With RPBE on rescaled r2SCAN geometries, we obtain for the Mn-F pair (Mn on Cu's site and F on Cu's site) in Cu in Fm-3m (108-site supercell) (remark: not checked against measurements; only an order of magnitude, with no vibrational entropy) a common logarithm of the equilibrium pair formation constant at 100 °C (pairs over the product of unbound solutes, each normalised per host atom, at infinite dilution) of 3.5 and a common logarithm of the equilibrium pair formation constant at 400 °C (pairs over the product of unbound solutes, each normalised per host atom, at infinite dilution) of 1.8. Calculations on the Cu-Cl pair (Cu on Ru's site and Cl off-centre on a vacant Ru site) in Ru in P63/mmc (96-site supercell) with PBEsol on rescaled r2SCAN geometries (remark: not checked against measurements; may include binding to the vacancy beside Cl; only an order of magnitude, with no vibrational entropy) yield a common logarithm of the equilibrium pair formation constant at 100 °C (pairs over the product of unbound solutes, each normalised per host atom, at infinite dilution) of 5.7 and a common logarithm of the equilibrium pair formation constant at 400 °C (pairs over the product of unbound solutes, each normalised per host atom, at infinite dilution) of 3.6. With r2SCAN meta-GGA, we obtain for the Al-Cl pair (Al on Mo's site and Cl on Mo's site) in Mo in Im-3m (108-atom host supercell) (remark: not checked against measurements; may not be converged with the k-mesh; only an order of magnitude, with no vibrational entropy) a common logarithm of the equilibrium pair formation constant at 100 °C (pairs over the product of unbound solutes, each normalised per host atom, at infinite dilution) of 1.0 and a common logarithm of the equilibrium pair formation constant at 400 °C (pairs over the product of unbound solutes, each normalised per host atom, at infinite dilution) of 0.8.